DFT results

Formula & Symmetry & System & Method & Remark & Result \\
\hline
ordered Mg0.2Cd0.8O & No. 139 & - & SevenNet-0 (machine-learned potential) & - & lowest optical phonon frequency at Γ (imaginary shown as negative) -98.69 1/cm \\
AgIn2Te3I & No. 8 & (010) surface plane, 4.4 Å film & HSE & - & valence band maximum below the vacuum level 5.42 eV \\
VRuCoNi & Pmmm & neutral V vacancy, 32-atom cell, from the pure elements & SevenNet-l3i5 (machine-learned potential) & - & ΔE_f 1.90 eV \\
CrMnCoSi & F-43m & (110) surface, 5.9 Å film & GGA-PBEsol & doubtful & average nearest-neighbor distance ⟨d_NN⟩ 2.388 angstrom; z_max − z_min of the slab's atomic positions 4.103 angstrom; separation of the closest pair of atoms 2.346 angstrom \\